With DFT (PBEsol), we obtain for boron substituting for carbon (site 2 of 3) in SnC (P6_3mc) (1 in 24) (remark: doubtful) a net spin magnetic moment per cell of 0.333 μB and a largest atomic spin magnetic moment of 0.054 μB.